C₂₄H₃₈N₆O₄P₂PdS₄ (P1̄) / r2SCAN+rVV10 / nearest neighbours (N–H) 1.02 Å / nearest neighbours (H–C) 1.08 Å / nearest neighbours (N–C) 1.30 Å / nearest neighbours (C–O) 1.47 Å / nearest neighbours (P–O) 1.57 Å / nearest neighbours (C–S) 1.74 Å
Cu₃Ni₂Y₂ (C2/m) / r2SCAN / nearest neighbours (Ni–Cu) 2.47 Å / nearest neighbours (Cu–Cu) 2.51 Å / nearest neighbours (Y–Ni) 2.78 Å
SrPt2CuGa4 (R-3m) / r2SCAN / nearest neighbours (Cu–Ga) 2.58 Å / nearest neighbours (Pt–Ga) 2.59 Å / nearest neighbours (Sr–Ga) 3.20 Å
Tl₃Rb₅O (Cmcm) / r2SCAN / nearest neighbours (Rb–O) 2.62 Å / nearest neighbours (Tl–Tl) 3.04 Å
C32H28N4NiO8 (P-1) / r2SCAN+rVV10 / nearest neighbours (H–O) 0.98 Å / nearest neighbours (N–H) 1.03 Å / nearest neighbours (H–C) 1.08 Å / nearest neighbours (C–O) 1.24 Å / nearest neighbours (N–C) 1.34 Å / nearest neighbours (C–C) 1.37 Å
ZnMgAgF₆ (C2/c) / r2SCAN / nearest neighbours (Zn–F) 1.94 Å / nearest neighbours (Mg–F) 1.95 Å / nearest neighbours (Ag–F) 2.12 Å
Sc3NiIr2Sn3 (P-62m) / r2SCAN / nearest neighbours (Ni–Sn) 2.61 Å / nearest neighbours (Ir–Sn) 2.78 Å / nearest neighbours (Sc–Ir) 2.84 Å
FeMo₂W (Cmm2) / r2SCAN / nearest neighbours (Mo–Fe) 2.61 Å / nearest neighbours (W–Fe) 2.61 Å / nearest neighbours (Mo–Mo) 2.68 Å
BaLaSn (I4/mmm) / r2SCAN / nearest neighbours (La–Sn) 3.42 Å / nearest neighbours (Ba–Sn) 3.70 Å
CoMnVTi (F4̄3m) / r2SCAN / nearest neighbours (Ti–Co) 2.52 Å / nearest neighbours (Ti–Mn) 2.52 Å / nearest neighbours (V–Mn) 2.52 Å
Na3TmBi2S6 (C2/m) / r2SCAN / nearest neighbours (Tm–S) 2.73 Å / nearest neighbours (Bi–S) 2.82 Å / nearest neighbours (Na–S) 2.89 Å
RhZnGa2 (Cmcm) / r2SCAN / nearest neighbours (Rh–Ga) 2.55 Å / nearest neighbours (Rh–Zn) 2.62 Å
Ca2Rh3CuAs4 (P-4m2) / r2SCAN / nearest neighbours (Rh–As) 2.44 Å / nearest neighbours (Cu–As) 2.50 Å / nearest neighbours (Ca–As) 3.24 Å
Sr3Co2O6 (C2/m) / r2SCAN+U / nearest neighbours (Co–O) 1.87 Å / nearest neighbours (Sr–O) 2.47 Å
BiTlNaRb (R3m) / r2SCAN+rVV10 / nearest neighbours (Na–Bi) 3.06 Å / nearest neighbours (Na–Tl) 3.32 Å / nearest neighbours (Rb–Tl) 3.78 Å
Al₅Ag₆Mg (Cmmm) / r2SCAN / nearest neighbours (Ag–Al) 2.80 Å / nearest neighbours (Mg–Ag) 2.86 Å